Calculated properties

* elementary step Al(dmap)(CH3)* → Al(CH3)* + dmap* on NiAl(100) (Al termination), dmap: 1-dimethylamino-2-propoxide: rev-vdW-DF2 (remark: this method puts whole depositions too far uphill) reaction energy (each species adsorbed separately) -0.52 eV
* surface step CH3OH* + F* → CH3O* + HF* on an Ir(211) slab carrying 12.8 preadsorbed F atoms per nm², 1.09 nm² cell: rev-vdW-DF2 (remark: not checked against measurements; the layer rearranges into a higher form than its reference, and a lower one may exist; an adsorbed state may be short-lived) reaction energy (each species adsorbed separately) 0.72 eV
* SiO2(101) surface (α-cristobalite) bearing 4.9 OH/nm² as single silanols, reaction O-W(NtBu)2(NMe2)* + O3 → O-W(NtBu)2(NMeCH2-OOOH)* (oxidant's insertion; following O-H* + W(NtBu)2(NMe2)2 → O-W(NtBu)2(NMe2)* + HNMe2; the grafted W is bonded to one O of the surface), 1.63 nm² cell: RPBE//r2SCAN+rVV10 (remark: not checked against measurements) reaction energy (from the separated reactants to the product) -1.14 eV, reaction energy (from the separated reactants to the product, at the best site found) -1.54 eV
* decomposition of N2H4* to NH2NH* + H* over Rh(111) in the presence of coadsorbed cyclopentadienyl (Cp) at 1.3 nm⁻², 1.57 nm² cell: r2SCAN+rVV10//rev-vdW-DF2 (remark: not checked against measurements; the slab's lower magnetic state isn't used) reaction energy (each species adsorbed separately) -0.55 eV